DFT results

Within r2SCAN, an In atom (with a share of the trapped electrons; neighbours O at 2.12, 2.12, 2.23 and 2.23 Å; nearest metal In at 2.88 Å; 3.61 Å from the defect) at an O vacancy (charge 0; the missing O was bonded to 3 In; nearest metals In at 2.1 Å, In at 2.2 Å, In at 2.8 Å, In at 3.6 Å and In at 3.6 Å) in non-crystalline In–Ga–Zn oxide with [In]:[Ga]:[Zn] = 10:1:1 (remark: such values missed their lab check, which had only other elements; a learned potential made the glass; it may ionize in a larger cell; includes a lasting rearrangement of the glass) is found to have a QCC C_Q for In-115 of 238 MHz and an EFG tensor asymmetry of 0.53.
An In atom (bonded to 5 O; 3.55 Å from the defect) at an O vacancy with one H 4.1 Å away (charge -1; as H on metal; the missing O was bonded to 1 In and 2 Ga; the metals nearest to the vacant site are In at 1.6 Å, In at 1.6 Å, In at 2.9 Å, In at 3.2 Å and Ga at 3.5 Å) in a-InGaO (In:Ga = 2:1) was studied in r2SCAN (remark: such values missed their lab check, which had only other elements; a learned potential made the glass; metals trap two of the electrons, and in HSE06 such forms are almost never as stable as charge +1), where its QCC C_Q for In-115 equals -218 MHz and its EFG tensor asymmetry equals 0.68.
An In atom (bonded to 6 O at 2.08 to 2.33 Å) in a-InZnO (In:Zn = 1:2) (no defects, quench #7) was studied in HSE06 on r2SCAN geometries (remark: such values missed their lab check, which had only other elements; a learned potential made the glass), where its QCC C_Q for In-115 equals 287 MHz.
An In atom (bonded to 5 O; to 6 O without the defect; 2.99 Å from the defect) at interstitial H (charge -1; as a hydroxyl; nearest metals In at 2.5 Å, In at 2.6 Å, In at 2.6 Å, In at 2.7 Å and In at 3.0 Å) in In<sub>2</sub>O<sub>3</sub> in the amorphous state was studied in HSE06 on r2SCAN geometries (remark: such values missed their lab check, which had only other elements; a learned potential made the glass; it may ionize in a larger cell; metals trap two of the electrons, and in HSE06 such forms are almost never as stable as charge +1; includes a lasting rearrangement of the glass; the sign means little, as η is near 1), where its QCC C_Q for In-115 equals 204 MHz.
An In atom (bonded to 5 O; 2.83 Å from the defect) at an O vacancy (charge +2; the missing O was bonded to 3 In; nearest metals In at 2.4 Å, In at 2.6 Å, In at 2.8 Å, In at 2.8 Å and Ga at 2.9 Å) in a-InGaO (In:Ga = 3:1) was studied in LAK on r2SCAN geometries (remark: such values missed their lab check, which had only other elements; a learned potential made the glass), where its QCC C_Q for In-115 equals 188 MHz.
Within HSE06 on r2SCAN geometries, an In atom (bonded to 5 O; 2.84 Å from the defect) at interstitial H (charge -1; as H on metal; nearest metals In at 1.8 Å, Ga at 2.2 Å, Ga at 2.5 Å, Ga at 2.7 Å and In at 2.8 Å) in amorphous In-Ga-Zn oxide (In:Ga:Zn = 1:4:1) (remark: such values missed their lab check, which had only other elements; a learned potential made the glass; usually not the lowest form at this charge; includes a lasting rearrangement of the glass) is found to have a QCC C_Q for In-115 of -199 MHz.
Within HSE06 on r2SCAN geometries, an In atom (with a share of the trapped electrons; neighbours O at 2.12, 2.42 and 2.55 Å; H at 1.90 Å; nearest metal Ga at 2.74 Å; 1.69 Å from the defect) at an O vacancy with one H 2.4 Å away (charge -1; as H on metal; the missing O was bonded to 2 In, 1 Ga and 1 Zn; the metals nearest to the vacant site are In at 1.7 Å, Ga at 1.9 Å, Zn at 2.3 Å, In at 2.6 Å and Zn at 3.4 Å) in non-crystalline In–Ga–Zn oxide with [In]:[Ga]:[Zn] = 1:3:6 (remark: such values missed their lab check, which had only other elements; a learned potential made the glass; it may ionize in a larger cell; metals trap two of the electrons, and in HSE06 such forms are almost never as stable as charge +1; the sign means little, as η is near 1) is found to have a QCC C_Q for In-115 of -355 MHz and an EFG tensor asymmetry of 0.89.
An In atom (with a share of the trapped electrons; neighbours O at 2.20, 2.31, 2.38 and 2.39 Å; nearest metal Zn at 2.74 Å; 3.99 Å from the defect) at interstitial H (charge -1; as a hydroxyl; nearest metals Zn at 2.5 Å, Ga at 2.5 Å, Ga at 2.6 Å, Zn at 2.9 Å and Ga at 3.1 Å) in amorphous In-Ga-Zn oxide (In:Ga:Zn = 1:2:1) was studied in HSE06 on r2SCAN geometries (remark: such values missed their lab check, which had only other elements; a learned potential made the glass; it may ionize in a larger cell; metals trap two of the electrons, and in HSE06 such forms are almost never as stable as charge +1; includes a lasting rearrangement of the glass; the sign means little, as η is near 1), where its QCC C_Q for In-115 equals -217 MHz and its EFG tensor asymmetry equals 0.97.
Within HSE06 on r2SCAN geometries, an In atom (bonded to 5 O at 2.11 to 2.26 Å) in non-crystalline In–Ga–Zn oxide with [In]:[Ga]:[Zn] = 3:1:1 (no defects, quench #6) (remark: such values missed their lab check, which had only other elements; a learned potential made the glass) is found to have a QCC C_Q for In-115 of 346 MHz.
Within LAK on r2SCAN geometries, an In atom (bonded to 6 O; 3.75 Å from the defect) at interstitial H (charge +1; as a hydroxyl; nearest metals Ga at 2.5 Å, Ga at 2.7 Å, Ga at 2.7 Å, In at 2.7 Å and Ga at 3.3 Å) in amorphous In-Ga oxide (In:Ga = 1:2) (remark: such values missed their lab check, which had only other elements; a learned potential made the glass; the sign means little, as η is near 1) is found to have a QCC C_Q for In-115 of -298 MHz.
An In atom (bonded to 6 O at 2.10 to 2.20 Å) in non-crystalline In–Ga–Zn oxide with [In]:[Ga]:[Zn] = 4:1:1 (no defects, quench #5) was studied in r2SCAN (remark: such values missed their lab check, which had only other elements; a learned potential made the glass), where its QCC C_Q for In-115 equals 114 MHz and its EFG tensor asymmetry equals 0.49.
Within r2SCAN, an In atom (bonded to 6 O at 2.13 to 2.25 Å) in a-InZnO (In:Zn = 2:1) (no defects, quench #8) (remark: such values missed their lab check, which had only other elements; a learned potential made the glass; the sign means little, as η is near 1) is found to have a QCC C_Q for In-115 of 155 MHz and an EFG tensor asymmetry of 0.92.